Calculated properties

Formula & Symmetry & Case & Method & Remark & Defect formation energy [eV] \\
\hline
Al6P2As3Sb & Pmm2 & Va_Al[0] defect (site 6 of 6), 24-atom supercell, referenced to the pure elements & r²SCAN & - & 3.3 \\
FeCoPt2 & Cm & Va_Co[0] defect, 36-atom supercell, referenced to the pure elements & MACE-MPA-0 (machine-learned potential) & - & 1.3 \\
MgScNi & P4/mmm & Va_Sc[0] defect, 24-atom supercell, referenced to the pure elements & HSE06 & doubtful: it includes the strain energy of another functional's geometry & 2.4 \\
TaMo3S4Te4 & Pm & Mo_Te[0] defect (site 2 of 4), 24-atom supercell, referenced to the pure elements & r²SCAN & doubtful: it includes the strain energy of another functional's geometry & 3.5 \\
Ta2AlC MAX phase & P63/mmc & neutral B interstitial, 32-atom cell, from the pure elements & MACE-MPA-0 (machine-learned potential) & doubtful & 0.6 \\
CoPtF6 & P-31c & neutral Pt vacancy, 48-atom cell, from the pure elements & r²SCAN+rVV10 & doubtful: it includes the strain energy of another functional's geometry & 3.1 \\
Pd3Sn & I4/mmm & Va_Sn[0] defect, Pd-rich limit, 32-atom supercell & PET-OMAD-S (machine-learned potential) & - & 1.2 \\
Sc2PBi & R-3m & O_i[0] defect, 28-atom supercell, referenced to the pure elements & GGA-PBEsol & - & -2.0 \\